Formula  Space group  Method  Average volume per atom [Å³ per atom]
ordered GaP0.5Sb0.5  C2/m, monoclinic  DFT-PBEsol  20